{"compound": "WS", "space_group": "I4₁md", "method": "r²SCAN", "remark": "without LO-TO splitting", "highest optical phonon frequency at Γ [1/cm]": 413}
{"compound": "Mg2Al2S2Se3", "space_group": "P-3m1", "method": "PET-OMAD-S+D3(BJ) (machine-learned potential)", "remark": "without LO-TO splitting", "highest optical phonon frequency at Γ [1/cm]": 571}